HSE06 on r2SCAN geometries predicts that an In atom (bonded to 5 O; 3.35 Å from the defect) at an O vacancy (charge 0; the missing O was bonded to 4 Zn; nearest metals Zn at 1.5 Å, Zn at 1.8 Å, Zn at 2.0 Å, Zn at 2.4 Å and Zn at 3.2 Å) in a-InZnO (In:Zn = 1:5) (remark: such values missed their lab check, which had only other elements; a learned potential made the glass) has a ¹¹⁵In C_Q of 132 MHz.
LAK on r2SCAN geometries predicts that an O atom (neighbours In at 2.04 Å (which has 4 O), In at 2.08 Å (6 O), In at 2.15 Å (5 O); 2.31 Å from the defect) at an O vacancy (charge 0; the missing O was bonded to 4 In; nearest metals In at 1.8 Å, In at 2.0 Å, In at 2.6 Å, In at 3.0 Å and In at 3.7 Å) in amorphous In2O3 (remark: such values missed their lab check; a learned potential made the glass; it may ionize in a larger cell) has a NQCC C_Q for ¹⁷O of 3.43 MHz and an electric field gradient asymmetry parameter of 0.57.
rev-vdW-DF2 predicts that SiH on Rh(211) with 20.6 preadsorbed Si atoms per nm² (1.07 nm² surface supercell) (remark: this method missed its lab check on clean surfaces; the surface itself rearranges; the layer rearranges into a lower form than its reference; the layer has a lower arrangement that the search missed) has a reaction energy of formation from gaseous SiH₄ and gaseous H₂ of -0.48 eV and a ΔE_ads relative to the clean surface (positive = weaker adsorption) of 2.19 eV.
CCSD(T)//ωB97X-D3(BJ) predicts that the gas-phase ion-pair formation e⁻ + C2H5Cl → CH2ClCH2⁺ (rearranged) + H⁻ + e⁻ (parent molecule: chloroethane) (remark: not checked against measurements) has an E_th (thermochemical, 0 K) of 11.26 eV.
PBEsol on r2SCAN+rVV10 geometries gives FE PbTiO₃ (tetragonal, P4mm, (001) orientation) between the Rh-terminated faces of two RhAl(001) electrodes shorted together (16 cation planes thick, ending in TiO2 below and PbO above, CsCl-type RhAl strained to fit the film, abrupt single-domain model, polarized away from the top interface) (remark: the same calculation in HSE06 missed its lab check; the electrode is strained by up to 7.8%; carriers spilled into the film in r2SCAN+rVV10, so barriers and fields reflect a pinned band edge, not the interface) an electron SBH at the interface on the tail side of the polarization vector of 0.70 eV, an E_C − E_F at the interface that the polarisation points towards of -0.35 eV, a hole SBH at the interface on the tail side of the polarization vector of 0.95 eV and a hole Schottky barrier height with polarization pointing toward the interface of 2.00 eV.
HSE06 gives a Sn-on-Hf substitution in monoclinic HfO₂ (charge -1, spin 1/2, about C1 symmetry, nucleus: Sn with 6 O at 2.06 to 2.37 Å, part of the defect and with the most spin) (remark: this charge is never the stable one) a net unpaired spin inside the atomic Voronoi polyhedron of 0.413 electrons, a spin-up minus spin-down s occupation in the atom's PAW sphere of 0.531 electrons, a PAW-sphere p spin population of the atom of 0.044 electrons, an atomic d spin population ρ_d (PAW sphere) of -0.003 electrons and a f-orbital spin population in the atom's PAW sphere of 0.002 electrons.
LAK on r2SCAN geometries gives an O atom (bonded to 3 Ga; 3.66 Å from the defect) at interstitial H (charge +1; as a hydroxyl; nearest metals Ga at 2.4 Å, In at 2.5 Å, Ga at 2.5 Å, In at 2.6 Å and In at 3.3 Å) in amorphous In-Ga oxide (In:Ga = 3:1) (remark: such values missed their lab check; a learned potential made the glass) a NQCC C_Q for ¹⁷O of 3.30 MHz.
ωB97M-V without VV10//ωB97X-D3(BJ) gives gaseous AsHI (name: hydridoiodoarsenic) a μ of 1.17 D.
r2SCAN predicts that a Zn atom (bonded to 4 O; 2.32 Å from the defect) at an O vacancy holding one H (charge -1; as H on metal; the missing O was bonded to 2 In and 2 Zn; nearest metals Zn at 1.9 Å, In at 1.9 Å, Zn at 2.3 Å, In at 2.6 Å and Zn at 3.7 Å) in non-crystalline In–Ga–Zn oxide with [In]:[Ga]:[Zn] = 2:1:3 (remark: not checked against measurements; a learned potential made the glass; it may ionize in a larger cell; metals trap two of the electrons, and in HSE06 such forms are almost never as stable as charge +1; without the cell's charged background, about 0.2 eV higher per unit of positive charge; with the core hole its sign may differ) has an initial-state Zn 1s binding energy relative to the average for zinc in the defect-free film of 0.17 eV and a Zn 1s binding energy shift in the initial-state approximation, relative to the same atom without the defect of 0.23 eV.
ωB97M-V/SMD//B3LYP-D4 predicts that the aqueous oxidation of the Si-H bond of Si(OSiH3)3-H (a cluster model of silicon's native oxide) by H2O2 with HCl (3 additional explicit water molecules, 1 M preassociated etchant, stepwise oxidation) (remark: this method missed its lab check) has a Gibbs free energy of association of the separated reactants into the reactant complex at 25 °C of 38.2 kJ/mol, a free energy ΔG of the reaction intermediate referenced to infinitely separated reactants (adduct, 25 °C) of 91.1 kJ/mol, a ΔG(TS2) vs. separated reactants (H–O forming, Si–H and O–O breaking, 25 °C) of 126.8 kJ/mol and a ΔG(separated reactants → product complex) at 25 °C of -434.3 kJ/mol.
r2SCAN+rVV10 predicts that the reaction Ru(chd)(CO)3 → C9H7O3Ru* + H* (by C-H scission; Ru(chd)(CO)3 = tricarbonyl(1,3-cyclohexadiene)ruthenium) at a full inhibitor layer of 3-hexyne (bound by hexyne → C6H9* + ½ H2; 3.2 per nm²), less one molecule per cell, on clean (0001) surface of ruthenium (1.57 nm² surface unit cell) has a C–H distance between the reacting atoms in the transition state of 1.76 Å, a H–Ru distance between the reacting atoms in the transition state of 2.26 Å and a C–Ru distance between the reacting atoms in the transition state of 2.82 Å.
DD-RSH-CAM predicts that interstitial Mo in ceria (CeO2) (Fm-3m) (remark: a lower state may be missing; less sure for a partly filled d or f shell; r2SCAN misplaces the host's 4f levels; an unsure finite-size correction; this method missed its lab check) has a charge-state transition level (4+/6+) referenced to the VBM of 1.65 eV and a charge-state transition level (4+/6+) under the CBM of 3.48 eV.
ωB97M-V//ωB97X-D3(BJ) gives F atom elimination from WHF₅ upon gas-phase electron capture to leave the WHF₄⁻ anion (remark: not checked against measurements) an E_th (thermochemical, 0 K) of 1.85 eV.
r2SCAN+rVV10+SOC predicts that V in place of Se in free-standing 2H-WSe₂ (monolayer) (remark: such values missed their lab check) has a charge-state transition level (0/+) referenced to the VBM of -0.10 eV, a charge-state transition level (0/+) under the CBM of 1.51 eV, a vacuum-aligned ε(+1/0) of -5.19 eV, a charge-state transition level (-/0) referenced to the VBM of 1.25 eV, a charge-state transition level (-/0) under the CBM of 0.17 eV and a vacuum-aligned ε(0/-1) of -3.84 eV.
PBEsol on r2SCAN geometries gives the recoil ejection of Si from the surface of p(2×2) buckled-dimer model of the bare Si₀.₅Ge₀.₅(100) surface (kick 25° from the outward normal at a random open azimuth to the Si atom, which has 3 Si-Ge bonds to the surface and lies 0.88 Å below the highest atom, 1.22 nm² cell at 0 K) (remark: not checked against measurements) a ΔE for removal of neutral Si to infinity (all atoms frozen) of 6.21 eV.
r2SCAN gives an In atom (bonded to 6 O; to 5 O without the defect; 4.00 Å from the defect) at an O vacancy holding two H (charge 0; as two H on metals; the missing O was bonded to 3 In; nearest metals In at 2.0 Å, In at 2.2 Å, In at 2.3 Å, Ga at 3.0 Å and Zn at 3.1 Å) in non-crystalline In–Ga–Zn oxide with [In]:[Ga]:[Zn] = 4:2:3 (remark: not checked against measurements; a learned potential made the glass; with the core hole its sign may differ) an initial-state In 1s binding energy relative to the average for indium in the defect-free film of 0.23 eV and an In 1s binding energy shift in the initial-state approximation, relative to the same atom without the defect of -0.03 eV.